Simulation summary

According to r2SCAN, a neutral Pt-on-Ca antisite (Pt_{Ca}) in orthorhombic AlCaPt (Pbcm) (supercell size: 24 atoms) has a density of states within about 0.4 eV of the Fermi energy of 0.408 states/eV per atom.
According to rMS-RPBEl, ZrTe2S (P21/m) has a density of states within about 0.4 eV of the Fermi energy of 0.214 states/eV per atom.
According to r2SCAN+rVV10, a substitutional Zr impurity at the In site (Zr_{In}) (3-fold site) in rhombohedral In3Se4 (R-3m) (1 out of 12) has a density of states within about 0.4 eV of the Fermi energy of 0.234 states/eV per atom.
At the HSE06+D3(BJ) level, a substitutional vanadium impurity at the Nb site (4-fold site) in monoclinic Nb2S5Te3W2 (Pm) (1 out of 4) shows a density of states within about 0.4 eV of the Fermi energy of 0.148 states/eV per atom, a spin polarization around the Fermi energy of -10.57 %, a M_tot per cell of 2.171 Bohr magnetons and a largest atomic spin magnetic moment of 1.772 Bohr magnetons.
At the r2SCAN level, a neutral Se vacancy (next to 4 Pd) in Pd5CuSe8 (I-4m2) (28-atom cell) shows a density of states within about 0.4 eV of the Fermi energy of 0.486 states/eV per atom.
According to r2SCAN-L, tetragonal Ni4Sb3SnSr2 (P-4m2) has a density of states within about 0.4 eV of the Fermi energy of 0.597 states/eV per atom.
At the TM level, monoclinic BaMnS4Y (P2_1/m) shows a density of states within about 0.4 eV of the Fermi energy of 0.237 states/eV per atom, a spin polarization around the Fermi energy of 98.48 % and a largest atomic spin magnetic moment of 3.337 Bohr magnetons.
At the PBEsol level, PdGa4Al (I4/mcm) (remark: doubtful) shows a density of states within about 0.4 eV of the Fermi energy of 0.264 states/eV per atom.